Calculated properties

formula & space group & case & functional & result & expt. \\
\hline
Ti3Pt2NiGe3 & I-4m2 & - & r2SCAN & unit-cell parameter a 4.117 Å; unit-cell edge length c 17.71 Å; ρ 8.967 g/cc; avg. NN distance r_NN 2.511 Å; minimum first-shell distance around Ni 2.469 Å; maximum first-shell Ni–neighbour separation r_max 2.478 Å & - \\
ordered Ge0.2Si0.8 & C2/m & +3% uniaxial deformation along [010] & SevenNet-l3i5 (machine-learned potential) & volume per atom 21.3 Å³ per atom & - \\
LaYLuScO6 & R3 & - & r2SCAN & formation energy -3.77 eV/atom & - \\
ordered Si0.5Ge0.5 & P21/m & under biaxial strain of +1.2% in the (001) plane & B3LYP & theoretical E_g (direct) 1.883 eV & - \\
Os3NiSb3As5 & Pm & -2% biaxial strain in the (001) plane & PET-OMat-S (machine-learned potential) & total energy per atom referenced to zero strain 12.94 meV/atom; avg. in-plane stress (+ = tension) -5.746 GPa & - \\
rock-salt TiN & Fm-3m & - & PBEsol & density of electronic states g(E) within roughly 0.2 eV on either side of the Fermi level 0.401 states/eV per atom; mean Fermi velocity ⟨v_F⟩ 7.364 10⁵ m/s; isotropic shear modulus μ (Hill approximation) 201.6 GPa; polycrystalline Young's modulus (Hill) 494.7 GPa; elastic stiffness constant C11 643.5 GPa; elastic stiffness constant C12 131.1 GPa & shear modulus = 173 GPa (Brillouin scattering), Young's modulus = 340 GPa, C11 = 625 GPa (cubic), C12 = 171 GPa (cubic) \\
Ga6PAs5 & P3m1 & - & SevenNet-l3i5 (machine-learned potential) & K_0 62 GPa & - \\
wurtzite CdTe & - & +1% uniaxial deformation along [1-100] & Stillinger-Weber (force field) & total energy per atom referenced to zero strain 0.432 meV/atom; uniaxial stress (+ tensile, − compressive) 0.397 GPa & - \\